{"compound": "NbSi2", "space_group": "P6222", "system": "manganese incorporated on the silicon sublattice, Δμi ≤ 0 and vacancy E_f ≥ 0 as the only bounds on the rich limits, no limits from other compounds", "method": "RPBE on r2SCAN geometries", "remark": "not checked against measurements", "defect formation energy of dissolved Mn, Nb-rich chemical potentials, bulk Mn reference [eV]": 0.47, "defect formation energy of dissolved Mn, Si-rich chemical potentials, bulk Mn reference [eV]": 1.26}